Relaxed structures from a DFT study of Zn on Hf's site near the interface of amorphous HfO2 on amorphous In3GaZn2O8

They can include metastable forms and reference structures, such as a clean host or a free molecule. Learned potentials proposed many of the starting structures, and made any amorphous part.

A periodic cell (Ga10Hf39In30O160Zn21), relaxed in r2SCAN:
260
Lattice="11 0 0 0 11 0 0 0 26.6804" pbc="T T T"
O 7.896 1.144 0.13
In 1.846 9.199 0.143
O 4.401 5.832 0.284
O 4.713 0.201 0.628
Ga 0.868 4.084 0.743
O 3.7 8.338 0.662
O 10.517 5.402 0.913
In 9.676 1.849 1.012
O 0.534 7.746 1.03
Zn 5.078 2.006 1.1
O 6.953 9.52 1.381
O 7.056 5.446 1.46
O 8.961 7.429 1.688
In 9.829 9.399 1.72
Zn 7.041 7.568 1.778
O 0.841 10.184 1.842
In 2.009 0.946 1.875
O 0.63 2.581 1.9
O 1.986 5.075 1.945
In 4.872 9.637 2.035
Zn 7.203 0.427 2.093
In 3.723 6.549 2.08
O 9.188 0.273 2.44
In 8.941 5.253 2.36
Ga 0.786 6.47 2.385
O 3.575 2.237 2.451
O 6.444 2.369 2.516
Zn 5.999 4.213 2.482
O 9.185 3.175 2.798
O 5.365 7.671 2.836
O 3.164 10.485 3.037
O 2.176 7.386 3.233
Zn 3.041 3.872 3.297
O 4.628 5.075 3.463
O 5.846 10.861 3.564
O 10.569 5.937 3.656
In 1.602 9.28 3.728
Zn 4.284 0.987 3.86
O 10.373 9.093 3.876
Zn 7.728 2.405 3.976
In 0.027 3.361 4.013
O 7.932 5.638 4.243
O 0.663 1.28 4.293
In 9.953 0.097 4.513
In 9.29 7.396 4.635
In 5.769 6.617 4.697
O 1.871 3.99 4.787
O 7.329 8.15 4.757
O 8.057 0.719 4.975
In 6.666 9.981 5.299
O 3.494 1.385 5.52
O 7.066 3.112 5.696
O 9.82 3.692 5.657
O 3.841 6.926 5.699
O 1.865 9.297 5.793
Ga 8.113 4.663 5.861
In 1.538 1.133 6.243
In 2.617 5.277 6.239
O 4.764 9.719 6.314
O 6.344 5.544 6.366
O 10.66 0.017 6.533
O 9.896 7.93 6.544
Ga 3.376 8.482 6.557
Ga 4.269 0.419 6.899
Zn 5.511 3.596 6.874
In 7.642 1.436 6.981
Zn 0.319 9.158 6.988
O 7.466 10.354 7.2
O 5.577 1.576 7.418
O 3.846 4.252 7.507
O 8.815 5.306 7.479
O 1.02 5.541 7.487
In 10.59 3.981 7.68
O 2.745 0.289 7.901
O 0.862 2.253 7.927
Ga 9.144 7.051 7.938
O 9.096 2.33 8.096
Zn 6.37 6.06 8.187
O 2.874 8.089 8.294
In 10.322 0.572 8.569
O 7.538 7.563 8.749
O 6.338 4.08 8.805
O 0.507 9.751 8.87
Zn 1.472 6.729 8.985
In 7.03 9.679 9.092
O 10.412 7.026 9.285
Zn 5.42 1.314 9.426
Zn 2.134 1.942 9.36
In 2.645 9.805 9.523
In 4.318 4.459 9.566
O 4.979 10.381 9.594
O 7.292 1.197 9.698
O 9.057 10.026 9.732
In 8.026 3.361 9.751
O 10.058 4.242 9.808
O 5.278 6.427 9.828
O 3.987 2.441 9.89
O 2.651 5.64 10.238
Ga 10.513 8.793 10.26
O 10.436 1.198 10.523
O 2.315 0.458 10.743
O 1.337 8.001 10.718
Ga 9.805 5.908 10.781
In 7.011 7.065 11.006
In 3.754 7.203 11.086
O 1.654 2.961 11.198
O 8.007 5.258 11.164
O 6.653 9.096 11.174
In 8.532 0.56 11.252
O 9.166 7.658 11.337
In 10.606 3.031 11.595
O 3.546 9.159 11.594
Ga 5.153 10.129 11.564
O 8.493 2.689 11.766
Zn 0.766 0.381 11.852
In 3.559 1.92 11.938
O 4.057 4.073 12.091
In 2.03 4.791 12.115
O 10.807 9.689 12.078
O 5.436 0.893 12.229
O 10.87 5.244 12.184
O 5.384 6.768 12.535
In 1.341 8.343 12.792
Zn 8.045 4.21 12.898
In 9.128 8.795 13.106
O 8.076 10.702 13.051
O 10.808 1.503 13.154
O 2.577 6.589 13.204
Ga 4.982 5.108 13.26
O 2.601 0.99 13.573
O 5.202 9.855 13.672
O 6.396 4.103 13.799
O 10.705 7.508 13.883
O 1.218 3.924 13.963
Zn 5.863 8.048 13.98
O 7.715 7.696 14.067
Hf 6.351 0.425 14.217
Zn 3.374 10.363 14.339
O 9.193 4.592 14.409
Hf 10.97 5.591 14.379
Zn 9.761 0.711 14.67
Hf 1.169 2.027 14.69
O 2.233 8.77 14.681
O 4.303 5.293 14.995
O 5.185 1.933 15.087
Hf 3.13 6.985 15.345
O 8.062 0.444 15.402
O 0.463 10.936 15.376
Zn 8.271 6.704 15.566
O 10.416 2.417 15.666
O 4.887 7.974 15.665
Hf 5.8 3.9 15.769
O 1.478 5.914 15.84
O 2.445 2.378 16.23
O 5.835 10.762 16.172
O 9.989 5.956 16.254
O 3.097 10.722 16.293
O 7.467 2.81 16.379
Hf 9.243 3.862 16.422
O 6.919 5.46 16.384
Hf 1.345 9.741 16.669
Hf 4.323 1.21 16.841
O 7.632 7.936 17.048
Hf 5.804 8.933 17.195
Hf 7.772 0.923 17.321
O 4.642 3.405 17.345
O 2.5 7.832 17.297
O 10.787 8.294 17.368
O 0.12 4.11 17.591
Hf 0.63 6.422 17.655
O 9.465 10.69 17.657
Hf 2.002 3.315 17.914
O 8.612 4.662 18.201
O 5.921 1.269 18.308
O 9.221 2.085 18.251
Hf 9.026 8.815 18.326
Hf 7.057 6.02 18.354
O 5.291 7.384 18.418
O 4.488 9.894 18.525
O 7.211 10.029 18.505
O 1.265 10.678 18.472
O 3.343 1.88 18.677
O 2.162 5.184 18.71
O 0.872 2.139 19.132
Hf 10.46 0.571 19.232
O 5.959 4.81 19.349
Hf 3.574 8.138 19.34
Hf 5.224 2.99 19.44
Hf 10.031 3.687 19.43
O 10.653 5.882 19.499
O 8.303 7.212 19.518
O 1.461 7.72 19.735
O 9.996 9.487 19.98
Hf 5.887 10.694 20.026
Hf 2.478 0.682 20.094
O 6.814 2.395 20.497
Hf 1.508 5.776 20.632
O 3.604 6.558 20.615
O 4.502 1.023 20.722
O 9.784 1.96 20.716
O 8.674 4.514 20.704
O 2.7 9.709 20.718
O 5.082 9.045 20.921
O 0.606 0.189 21.005
O 0.464 3.995 21.032
O 4.246 3.662 21.119
Hf 9.278 6.349 21.128
Hf 0.67 9.081 21.178
O 7.397 10.634 21.319
O 2.285 1.899 21.741
O 0.082 6.98 21.88
Hf 7.551 3.384 21.989
Hf 0.286 2.134 22.099
Hf 4.382 5.467 22.174
O 8.049 7.6 22.196
O 6.415 5.114 22.366
O 2.252 5.627 22.521
Hf 3.857 9.148 22.566
Hf 4.162 2.125 22.656
Hf 8.16 9.564 22.688
O 1.906 8.585 22.797
O 10.156 9.424 22.781
O 8.907 5.295 23.048
O 4.264 0.012 23.119
O 4.627 7.339 23.236
O 6.22 2.332 23.25
O 8.961 2.555 23.299
O 4.038 4.045 23.61
O 0.564 0.67 23.732
O 0.479 3.256 23.807
Hf 7.3 6.394 23.77
Hf 1.336 6.875 23.79
O 6.968 8.447 24.139
O 8.545 10.887 24.245
Hf 9.765 4.175 24.548
O 3.231 1.824 24.552
Hf 10.448 10.252 24.717
Hf 7.5 1.695 24.766
O 10.937 5.915 24.886
O 3.599 9.208 24.863
O 5.734 5.777 24.953
O 2.801 6.33 25.046
O 6.097 0.318 25.096
O 0.561 8.498 25.19
Hf 4.132 0.126 25.288
Hf 1.168 1.883 25.265
O 8.016 3.582 25.428
O 8.421 6.272 25.487
Hf 4.47 7.395 25.491
O 6.352 8.55 25.46
Hf 3.883 4.344 25.576
O 10.75 0.608 26.188
O 10.624 3.15 26.204
Zn 7.379 10.134 26.241
O 2.202 3.508 26.275
Hf 10.046 7.133 26.333
O 9.328 9.155 26.272
O 2.266 0.306 26.41
O 5.333 3.258 26.374
Zn 6.791 4.766 26.351

A periodic cell (Ga10Hf39In30O160Zn21, charge +1, net moment 1 μB), relaxed in r2SCAN:
260
Lattice="11 0 0 0 11 0 0 0 26.6804" pbc="T T T"
O 7.886 1.134 0.153
In 1.839 9.209 0.15
O 4.418 5.843 0.28
O 4.823 0.256 0.519
Ga 0.882 4.101 0.728
O 3.718 8.365 0.662
O 10.523 5.407 0.9
In 9.671 1.861 1.021
O 0.54 7.748 1.031
Zn 5.05 2.097 1.103
O 6.941 9.513 1.363
O 7.058 5.453 1.483
O 8.973 7.426 1.698
In 9.85 9.385 1.745
Zn 7.058 7.57 1.822
O 0.612 2.63 1.91
O 2.005 5.079 1.933
O 0.849 10.175 1.86
In 1.923 0.974 1.992
In 4.897 9.619 2.027
Zn 7.223 0.425 2.092
In 3.743 6.541 2.083
O 9.205 0.268 2.437
O 3.567 2.231 2.428
In 8.955 5.251 2.357
Ga 0.803 6.472 2.384
O 6.417 2.365 2.532
Zn 6.048 4.226 2.554
O 9.169 3.169 2.792
O 5.369 7.667 2.847
O 3.199 10.49 2.981
O 2.196 7.385 3.223
Zn 3.056 3.873 3.302
O 4.633 5.074 3.476
O 5.868 10.851 3.537
O 10.591 5.918 3.651
In 1.637 9.275 3.733
Zn 4.326 0.993 3.843
O 10.395 9.084 3.884
Zn 7.734 2.396 3.982
In 0.03 3.38 4.012
O 0.71 1.256 4.234
O 7.947 5.63 4.24
In 9.973 0.094 4.513
In 9.309 7.385 4.644
In 5.773 6.628 4.716
O 7.348 8.152 4.718
O 1.885 3.969 4.791
O 8.072 0.712 4.97
In 6.689 9.976 5.295
O 3.517 1.372 5.493
O 7.073 3.108 5.695
O 9.828 3.672 5.652
O 3.847 6.923 5.699
O 1.888 9.297 5.786
Ga 8.121 4.657 5.862
In 1.563 1.153 6.229
In 2.629 5.27 6.245
O 4.781 9.714 6.292
O 6.36 5.545 6.367
O 10.694 0.038 6.514
O 9.907 7.944 6.544
Ga 3.393 8.48 6.563
Ga 4.284 0.412 6.887
Zn 5.522 3.591 6.882
In 7.652 1.431 6.989
Zn 0.338 9.166 6.982
O 7.483 10.348 7.194
O 5.587 1.572 7.409
O 3.857 4.248 7.51
O 8.839 5.314 7.462
O 1.026 5.549 7.478
In 10.602 3.985 7.681
O 2.757 0.29 7.88
O 0.882 2.263 7.914
Ga 9.157 7.058 7.937
O 9.113 2.331 8.091
Zn 6.381 6.06 8.19
O 2.885 8.094 8.296
In 10.343 0.578 8.564
O 7.549 7.564 8.743
O 6.35 4.08 8.799
O 0.519 9.757 8.86
Zn 1.477 6.732 8.984
In 7.042 9.679 9.09
O 10.424 7.031 9.283
Zn 5.428 1.314 9.423
Zn 2.142 1.956 9.361
In 2.655 9.816 9.518
In 4.329 4.461 9.573
O 4.987 10.38 9.584
O 7.302 1.196 9.681
In 8.036 3.364 9.748
O 9.071 10.03 9.723
O 10.066 4.249 9.803
O 5.287 6.428 9.824
O 3.998 2.443 9.888
O 2.657 5.647 10.236
Ga 10.523 8.799 10.258
O 10.449 1.204 10.518
O 2.32 0.466 10.736
O 1.345 8.008 10.718
Ga 9.812 5.915 10.78
In 7.018 7.068 11.008
In 3.76 7.215 11.07
In 8.542 0.564 11.241
O 1.663 2.969 11.194
O 8.014 5.262 11.159
O 6.659 9.099 11.169
O 9.174 7.664 11.334
In 10.614 3.036 11.591
O 3.552 9.166 11.592
Ga 5.16 10.133 11.556
O 8.501 2.691 11.758
Zn 0.774 0.386 11.852
In 3.565 1.923 11.938
O 4.061 4.078 12.085
In 2.036 4.799 12.114
O 10.813 9.695 12.078
O 5.442 0.894 12.223
O 10.875 5.248 12.184
O 5.381 6.773 12.529
In 1.342 8.345 12.795
Zn 8.054 4.212 12.89
O 8.079 10.71 13.04
In 9.13 8.802 13.102
O 10.812 1.512 13.152
O 2.571 6.591 13.219
Ga 4.99 5.111 13.251
O 2.6 0.995 13.573
O 5.202 9.861 13.676
O 6.401 4.1 13.787
O 10.704 7.512 13.888
O 1.221 3.93 13.964
Zn 5.86 8.051 13.974
O 7.713 7.701 14.06
Hf 6.355 0.424 14.209
Zn 3.373 10.366 14.34
O 9.19 4.604 14.408
Hf 10.97 5.595 14.38
Zn 9.756 0.724 14.66
Hf 1.168 2.034 14.688
O 2.227 8.773 14.695
O 4.31 5.29 14.991
O 5.182 1.93 15.077
Hf 3.13 6.975 15.338
O 8.066 0.422 15.397
O 0.46 10.948 15.376
Zn 8.269 6.702 15.552
O 10.411 2.426 15.669
O 4.882 7.975 15.659
Hf 5.806 3.891 15.754
O 1.476 5.914 15.852
O 2.442 2.388 16.235
O 5.838 10.77 16.181
O 9.984 5.954 16.264
O 3.093 10.728 16.299
O 7.469 2.793 16.371
Hf 9.231 3.868 16.42
O 6.938 5.44 16.378
Hf 1.338 9.743 16.652
Hf 4.325 1.216 16.835
O 7.622 7.924 17.045
Hf 5.798 8.93 17.188
Hf 7.766 0.907 17.313
O 4.667 3.397 17.344
O 2.508 7.826 17.313
O 10.786 8.289 17.364
O 0.099 4.1 17.605
Hf 0.616 6.416 17.657
O 9.464 10.677 17.655
Hf 1.975 3.305 17.921
O 8.595 4.641 18.217
O 5.92 1.265 18.321
O 9.201 2.06 18.282
Hf 7.045 6.011 18.347
Hf 9.02 8.803 18.316
O 5.279 7.37 18.404
O 4.48 9.88 18.532
O 7.207 10.018 18.5
O 1.257 10.664 18.472
O 3.338 1.887 18.679
O 2.15 5.173 18.716
O 0.855 2.119 19.14
Hf 10.443 0.551 19.241
Hf 3.547 8.117 19.291
Hf 5.217 2.991 19.432
Hf 10.011 3.667 19.438
O 5.951 4.811 19.367
O 10.635 5.865 19.511
O 8.292 7.197 19.513
O 1.432 7.702 19.726
O 9.98 9.473 19.983
Hf 5.891 10.692 20.02
Hf 2.474 0.652 20.064
O 6.777 2.388 20.539
Hf 1.492 5.766 20.632
O 3.588 6.563 20.613
O 4.487 0.999 20.73
O 8.667 4.491 20.732
O 2.703 9.678 20.701
O 9.777 1.945 20.75
O 5.111 9.047 20.935
O 0.61 0.167 21.004
O 0.468 3.978 21.032
O 4.223 3.654 21.116
Hf 9.264 6.34 21.12
Hf 0.66 9.065 21.167
O 7.413 10.656 21.302
O 2.287 1.868 21.725
O 0.062 6.977 21.89
Hf 7.533 3.377 22.011
Hf 0.308 2.121 22.084
Hf 4.365 5.462 22.156
O 8.041 7.601 22.194
O 6.397 5.1 22.381
O 2.243 5.625 22.525
Hf 3.86 9.13 22.525
Hf 4.149 2.119 22.63
Hf 8.137 9.572 22.677
O 1.893 8.584 22.784
O 10.126 9.446 22.794
O 8.89 5.287 23.063
O 4.333 10.979 23.147
O 4.59 7.338 23.234
O 6.193 2.301 23.311
O 8.887 2.551 23.381
O 4.027 4.033 23.605
O 0.532 0.665 23.743
O 0.442 3.246 23.802
Hf 7.291 6.404 23.762
Hf 1.331 6.885 23.784
O 6.921 8.459 24.107
O 8.45 10.868 24.3
O 3.147 1.79 24.481
Hf 9.758 4.187 24.561
Hf 10.409 10.254 24.719
Hf 7.473 1.775 24.835
O 5.721 5.797 24.945
O 10.931 5.92 24.884
O 3.507 9.195 24.869
O 2.791 6.326 25.057
Hf 4.011 0.113 25.237
O 0.539 8.513 25.192
O 6.006 0.352 25.267
Hf 1.137 1.888 25.268
O 6.309 8.596 25.425
O 8.028 3.611 25.513
O 8.405 6.307 25.487
Hf 4.452 7.41 25.487
Hf 3.877 4.369 25.558
O 10.755 0.598 26.206
O 10.623 3.148 26.21
Zn 7.454 10.083 26.233
O 5.344 3.246 26.305
O 2.208 3.507 26.255
Hf 10.047 7.134 26.334
O 9.328 9.156 26.296
Zn 6.763 4.822 26.369
O 2.296 0.335 26.479

A periodic cell (Ga10Hf39In30O160Zn21, charge +1, net moment 1 μB), relaxed in r2SCAN:
260
Lattice="11 0 0 0 11 0 0 0 26.6804" pbc="T T T"
O 5.951 8.242 0.069
O 7.862 1.437 0.184
In 1.69 9.253 0.276
O 4.349 5.748 0.353
O 4.915 0.232 0.532
Ga 0.866 4.119 0.729
O 3.444 8.278 0.728
O 10.512 5.414 0.927
In 9.706 1.902 1.024
Zn 4.977 2.11 1.097
O 0.355 7.822 1.161
O 7.045 5.22 1.411
O 7.327 9.765 1.37
Zn 6.875 7.239 1.453
O 8.803 7.359 1.635
In 9.578 9.397 1.752
In 4.976 9.484 1.845
Zn 7.175 0.6 1.934
O 0.597 2.65 1.912
O 0.698 10.256 1.916
In 1.89 0.97 1.992
O 1.942 5.084 1.984
In 3.653 6.538 2.128
O 9.164 0.376 2.45
O 3.53 2.213 2.421
In 8.908 5.252 2.364
Ga 0.722 6.479 2.417
O 6.321 2.309 2.605
Zn 5.961 4.182 2.566
O 9.149 3.188 2.826
O 5.392 7.603 2.793
O 3.199 10.415 2.855
Zn 3.013 3.842 3.316
O 2.104 7.359 3.307
O 5.874 10.739 3.392
O 4.582 5.05 3.506
O 10.516 5.912 3.686
In 1.574 9.287 3.676
Zn 4.319 0.865 3.751
O 10.264 9.09 3.86
Zn 7.728 2.392 3.983
In 10.996 3.403 4.015
O 0.68 1.277 4.231
O 7.876 5.616 4.235
In 9.94 0.112 4.482
In 5.763 6.612 4.697
In 9.241 7.39 4.654
O 1.856 3.939 4.82
O 7.293 8.108 4.879
O 8.023 0.697 4.969
In 6.663 9.979 5.241
O 3.51 1.325 5.401
O 7.06 3.097 5.698
O 9.798 3.67 5.667
O 3.829 6.921 5.679
O 1.861 9.342 5.737
Ga 8.091 4.654 5.861
In 1.554 1.152 6.191
In 2.616 5.274 6.229
O 4.756 9.723 6.238
O 6.318 5.517 6.372
O 10.667 0.042 6.494
O 9.916 7.925 6.546
Ga 3.361 8.493 6.498
Ga 4.272 0.421 6.824
Zn 5.503 3.598 6.862
Zn 0.324 9.176 6.949
In 7.634 1.421 6.98
O 7.43 10.346 7.181
O 5.559 1.575 7.392
O 3.828 4.228 7.503
O 8.813 5.309 7.469
O 1.022 5.529 7.484
In 10.585 3.975 7.67
O 2.765 0.31 7.858
O 0.868 2.246 7.903
Ga 9.166 7.046 7.937
O 9.091 2.318 8.099
Zn 6.387 6.059 8.18
O 2.863 8.101 8.241
In 10.343 0.578 8.54
O 6.341 4.081 8.809
O 7.558 7.548 8.761
O 0.521 9.757 8.843
Zn 1.489 6.722 8.966
In 7.039 9.657 9.071
Zn 2.163 1.938 9.318
O 10.435 7.014 9.287
Zn 5.407 1.284 9.38
In 4.324 4.464 9.549
In 2.67 9.804 9.486
O 4.981 10.351 9.597
O 7.278 1.18 9.684
O 9.072 10.014 9.708
In 8.019 3.347 9.753
O 10.053 4.234 9.803
O 5.282 6.439 9.822
O 4.004 2.441 9.876
O 2.66 5.634 10.246
Ga 10.531 8.787 10.229
O 10.438 1.181 10.51
O 2.336 0.449 10.715
O 1.376 8.012 10.697
Ga 9.814 5.891 10.786
In 7.019 7.056 11.001
In 3.757 7.208 11.081
In 8.521 0.53 11.221
O 1.67 2.94 11.194
O 8.016 5.245 11.197
O 6.699 9.108 11.186
O 9.182 7.643 11.318
In 10.616 3.017 11.569
O 3.573 9.156 11.629
Ga 5.179 10.119 11.561
Zn 0.768 0.357 11.787
O 8.504 2.659 11.76
In 3.592 1.91 11.905
O 4.069 4.057 12.111
In 2.045 4.766 12.121
O 10.822 9.669 12.073
O 5.467 0.883 12.235
O 10.879 5.209 12.193
O 5.385 6.764 12.533
In 1.333 8.305 12.782
Zn 8.061 4.166 12.909
O 10.847 1.494 13.141
In 9.136 8.756 13.082
O 8.176 10.721 13.081
O 2.564 6.565 13.225
Ga 5 5.104 13.263
O 2.667 0.965 13.56
O 5.253 9.858 13.693
O 6.414 4.101 13.818
O 10.698 7.448 13.874
O 1.239 3.868 13.978
Zn 5.862 8.031 13.985
O 7.717 7.673 14.052
Hf 6.353 0.453 14.232
Zn 3.419 10.306 14.335
O 9.268 4.405 14.429
Hf 10.984 5.528 14.399
Zn 9.719 0.626 14.512
Hf 1.26 1.935 14.641
O 2.202 8.777 14.672
O 4.329 5.314 15.008
O 5.172 1.941 15.101
Hf 3.109 6.986 15.344
O 0.444 0.023 15.411
O 8.066 0.476 15.403
O 10.329 2.447 15.571
Zn 8.295 6.779 15.59
O 4.864 7.992 15.661
Hf 5.787 3.898 15.782
O 1.474 5.889 15.853
O 2.413 2.354 16.242
O 9.958 5.95 16.245
O 5.848 10.791 16.195
O 3.095 10.723 16.271
O 7.417 2.796 16.427
O 7.039 5.397 16.382
Hf 9.142 3.917 16.527
Hf 1.35 9.741 16.684
Hf 4.32 1.205 16.874
O 7.607 7.95 17.05
Hf 5.777 8.95 17.198
Hf 7.767 0.914 17.324
O 4.607 3.414 17.346
O 2.457 7.85 17.271
O 10.769 8.3 17.371
O 0.109 4.098 17.568
Hf 0.634 6.434 17.67
O 9.452 10.695 17.678
Hf 2.013 3.33 17.917
O 9.285 2.126 18.142
O 5.931 1.282 18.346
O 8.599 4.68 18.295
Hf 7.037 6.057 18.356
O 5.278 7.395 18.416
Hf 9.016 8.816 18.358
O 4.465 9.915 18.512
O 7.197 10.023 18.515
O 1.283 10.675 18.467
O 3.352 1.886 18.693
O 2.157 5.199 18.714
O 0.895 2.147 19.128
Hf 10.487 0.57 19.22
O 5.942 4.833 19.331
Hf 3.582 8.16 19.394
Hf 5.229 3.011 19.464
Hf 10.059 3.687 19.462
O 10.673 5.872 19.509
O 8.32 7.192 19.494
O 1.479 7.731 19.752
O 10.01 9.484 19.995
Hf 5.879 10.698 20.035
Hf 2.484 0.697 20.124
O 6.803 2.464 20.557
O 3.613 6.559 20.637
O 9.794 1.935 20.651
Hf 1.52 5.781 20.66
O 4.5 1.028 20.75
O 8.723 4.481 20.785
O 2.701 9.727 20.751
O 5.058 9.022 20.892
O 0.602 0.192 21.011
O 4.247 3.674 21.138
O 0.481 3.981 21.052
Hf 9.289 6.346 21.158
Hf 0.682 9.084 21.22
O 7.328 10.641 21.352
O 2.279 1.888 21.774
O 0.105 6.987 21.89
Hf 0.243 2.118 22.118
Hf 7.52 3.438 22.068
O 8.028 7.622 22.079
Hf 4.396 5.483 22.208
O 6.413 5.157 22.413
O 2.265 5.652 22.553
Hf 3.915 9.13 22.601
Hf 4.159 2.136 22.661
Hf 8.168 9.541 22.683
O 1.962 8.588 22.833
O 10.19 9.398 22.827
O 8.894 5.416 23.093
O 4.352 0.01 23.163
O 9.066 2.604 23.211
O 4.74 7.348 23.243
O 6.234 2.252 23.335
O 4.057 4.04 23.625
O 0.555 0.676 23.745
O 0.541 3.266 23.808
Hf 7.263 6.584 23.792
Hf 1.356 6.896 23.84
O 7.136 8.632 24.191
O 8.579 10.994 24.216
O 3.189 1.799 24.524
Hf 9.804 4.192 24.477
Hf 10.431 10.264 24.73
Hf 7.522 1.671 24.845
O 10.931 5.934 24.904
O 3.729 9.191 24.861
O 5.744 5.829 25.005
O 2.8 6.311 25.084
O 0.581 8.52 25.244
Hf 4.075 0.113 25.266
O 6.132 0.139 25.339
Hf 1.167 1.897 25.269
O 8.028 3.614 25.267
O 8.36 6.373 25.517
Hf 3.865 4.356 25.589
Hf 4.481 7.393 25.603
Zn 7.297 9.483 25.999
O 10.784 0.611 26.219
O 10.624 3.18 26.178
O 9.3 9.132 26.228
O 5.33 3.177 26.268
O 2.214 3.488 26.305
Zn 6.794 4.685 26.266
Hf 10.017 7.123 26.35
O 2.334 0.297 26.479
